Formula	Space group	Method	Result
Li3MnNb3O7	P3m1	r2SCAN+U	magnetization allowing for noncollinear spins 0.00 T; net magnetisation per magnetic atom with non-collinear spins allowed 0.00 Bohr magnetons
h-iron(II,III) oxide	Cmcm, no. 63	r2SCAN+U	magnetization allowing for noncollinear spins 0.00 T; net magnetisation per magnetic atom with non-collinear spins allowed 0.00 Bohr magnetons
FeMoO4	I41md	r2SCAN+U	magnetization allowing for noncollinear spins 0.00 T; energy gain of the most stable spin configuration, collinear or otherwise, over ferromagnetic alignment 111 meV per magnetic atom
intermetallic Mn3Ni	P63/mmc, no. 194	DFT (r2SCAN)	magnetization allowing for noncollinear spins 0.00 T; energy gain of the most stable spin configuration, collinear or otherwise, over ferromagnetic alignment 219 meV per magnetic atom
sodium iron palladium oxide (NaFe3Pd2O9)	R-3c, no. 167	r2SCAN+U	magnetization allowing for noncollinear spins 0.00 T; net magnetisation per magnetic atom with non-collinear spins allowed 0.00 Bohr magnetons
L12-ordered IrMn3	-	DFT (r2SCAN)	magnetization allowing for noncollinear spins 0.00 T; energy gain of the most stable spin configuration, collinear or otherwise, over ferromagnetic alignment 465 meV per magnetic atom
Na3Mn3Si2O10	Pm	r2SCAN+U	magnetization allowing for noncollinear spins 0.00 T; net magnetisation per magnetic atom with non-collinear spins allowed 0.00 Bohr magnetons
sodium iron scandium oxide (Na2FeSc3O7)	P63/mmc, no. 194	r2SCAN+U	magnetization allowing for noncollinear spins 0.00 T; net magnetisation per magnetic atom with non-collinear spins allowed 0.00 Bohr magnetons
cesium lanthanum iron oxide (CsLaFe12O20)	F23, no. 196	r2SCAN+U	magnetization allowing for noncollinear spins 0.00 T; net magnetisation per magnetic atom with non-collinear spins allowed 0.00 Bohr magnetons
Ag7Mg7Fe3AlO3F27	P3	DFT (r2SCAN)	magnetization allowing for noncollinear spins 0.00 T; energy gain of the most stable spin configuration, collinear or otherwise, over ferromagnetic alignment 334 meV per magnetic atom
Zn3Mn5O8	P63mc	r2SCAN+U	magnetization allowing for noncollinear spins 0.14 T; energy gain of the most stable spin configuration, collinear or otherwise, over ferromagnetic alignment 103 meV per magnetic atom
lithium manganese iron oxide (LiMn2FeO4)	I-42m, no. 121	r2SCAN+U	magnetization allowing for noncollinear spins 0.32 T; net magnetisation per magnetic atom with non-collinear spins allowed 0.89 Bohr magnetons
Fe4GeO8	R3m, no. 160	r2SCAN+U	magnetization allowing for noncollinear spins 0.00 T; net magnetisation per magnetic atom with non-collinear spins allowed 0.00 Bohr magnetons
magnesium manganese germanide (MgMnGe)	P4/nmm, no. 129	DFT (r2SCAN)	magnetization allowing for noncollinear spins 0.39 T; energy gain of the most stable spin configuration, collinear or otherwise, over ferromagnetic alignment 173 meV per magnetic atom
cobalt iron fluoride (Co3FeF12)	P-1, no. 2	r2SCAN+U	magnetization allowing for noncollinear spins 0.01 T; energy gain of the most stable spin configuration, collinear or otherwise, over ferromagnetic alignment 128 meV per magnetic atom
Mo4Fe4MnMg3O16	P2, no. 3	r2SCAN+U	magnetization allowing for noncollinear spins 0.22 T; net magnetisation per magnetic atom with non-collinear spins allowed 0.67 Bohr magnetons